Simulation summary

formula, system, method, electronic density of states near the Fermi level (within about 0.2 eV) [states/eV per atom], spin polarization near the Fermi level [%], maximum spin magnetic moment on a single atom [Bohr magnetons]
D019 Co3Pt, "(0001) surface plane, 4.1 Å film", HSEsol, 0.351, -40.75, 2.207